DFT results

crystal	space group	theory	remark	result
NpNa3F8	I4/mmm	r2SCAN+U	-	E_VBM − E_VBM(opposite spin) 0.93 eV; E_CBM(opposite spin) − E_CBM 1.33 eV
TaTlRb2S4	I-4	r2SCAN+rVV10	-	CBM effective mass 1.20 m_e
CuPdBa4	P2/m	r2SCAN+rVV10	-	palladium electric field gradient (Vzz) -1.39 ×10²¹ V/m²; asymmetry parameter η of the Pd EFG tensor 0.43; Pd quadrupolar coupling constant CQ (absolute value) 22.2 MHz; highest Pd NQR frequency 6.44 MHz; copper electric field gradient (Vzz) -1.23 ×10²¹ V/m²; asymmetry parameter η of the Cu EFG tensor 0.50
K2ThGeTe4	P2/m	DFT-r2SCAN	-	non-SOC r2SCAN band gap 1.51 eV
Zn3Rh4Hf	P4/mmm	DFT-r2SCAN	-	mean imaginary dielectric constant ε₂ due to interband transitions at wavelengths of 800 to 2500 nm 24
Cu3Sr2Si2	C2/m	DFT-r2SCAN	-	CIELAB lightness L* 75; CIELAB red-green coordinate a* -2; CIELAB b* (+ yellow, − blue) 6; C* (CIELAB color) 6
Ti2PdAl3	P63/mmc	DFT-r2SCAN	-	V/N 16 Å3/atom
C12H12CaN2O8	P21/c	DFT-r2SCAN	-	non-SOC r2SCAN band gap 3.04 eV
Ni4Ti3P4	Immm	DFT-r2SCAN	-	CIELAB lightness L* 77; CIELAB red-green coordinate a* -2; CIELAB b* (+ yellow, − blue) 4; C* (CIELAB color) 5
Sn4Pt5Pd4	I4/m	DFT-r2SCAN	-	number of electrons in occupied 4d states per Pd atom 9.4; centre of gravity of the occupied Pd 4d states with respect to the Fermi energy -2.92 eV; number of electrons in occupied 5d states per Pt atom 9.1; centre of gravity of the occupied Pt 5d states with respect to the Fermi energy -3.38 eV; number of electrons in occupied 5s states per Sn atom 1.4; centre of gravity of the occupied Sn 5s states with respect to the Fermi energy -8.33 eV
Pd3FeAs2	C2/m	DFT-r2SCAN	-	nearest-neighbour bond length d(Fe–As) 2.36 Å; nearest-neighbour bond length d(Pd–As) 2.44 Å
LaPd2	Cmcm	DFT-r2SCAN	-	bare Drude plasma energy 3.63 eV; unscreened plasma energy (minimum over polarisation directions) 2.94 eV; lowest bulk plasmon energy 9.83 eV; solar absorptivity of the opaque material 48 %; luminous transmittance of a 10 nm thick film 29 %; hyperbolic window width 0.00 eV
IrNi2CoSc4	R-3m	DFT-r2SCAN	metallic, and in good metals electrons carry most of the heat	Pugh's ratio B/G 1.87; vl 5.39 km/s; transverse acoustic velocity 3.01 km/s; mean acoustic wave velocity 3.36 km/s; Debye temperature (ΘD) 396 K; glass limit of κ_lat 1.0 W/m·K
ScCu2Sb2O4Se2	I4/mmm	r2SCAN+rVV10	-	oxygen electric field gradient (Vzz) 5.98 ×10²¹ V/m²; asymmetry parameter η of the O EFG tensor 0.87; O quadrupolar coupling constant CQ (absolute value) 3.70 MHz; highest O NQR frequency 1.00 MHz
Y6Mg5Bi	Immm	DFT-r2SCAN	-	number of electrons in occupied 4d states per Y atom 2.4; centre of gravity of the occupied Y 4d states with respect to the Fermi energy -1.26 eV; number of electrons in occupied 6s states per Bi atom 1.6; centre of gravity of the occupied Bi 6s states with respect to the Fermi energy -11.51 eV; number of electrons in occupied 6p states per Bi atom 3.9; centre of gravity of the occupied Bi 6p states with respect to the Fermi energy -3.17 eV
MoYSr2O6	C2/m	r2SCAN+U	-	mean Sr Bader volume 16.8 Å^3; mean Y Bader volume 11.9 Å^3; mean Mo Bader volume 9.2 Å^3; mean O Bader volume 14.2 Å^3